At the MACE-MPA-0 (machine-learned potential) level, HfTa6P4 [P-6m2] shows a lowest zone-centre optic mode frequency (negative when imaginary) of 54.04 cm-1.
At the rev-vdW-DF2 level, Mo2S2SeTe [P3m1] shows a lowest zone-centre optic mode frequency (negative when imaginary) of 28.16 cm-1.
According to MACE-MPA-0 (machine-learned potential), K2H4CoS2O10 [P-1] has a lowest zone-centre optic mode frequency (negative when imaginary) of 61.19 cm-1.
At the SevenNet-0 (machine-learned potential) level, BaCu2O3 [Cmmm] shows a lowest zone-centre optic mode frequency (negative when imaginary) of 104.1 cm-1.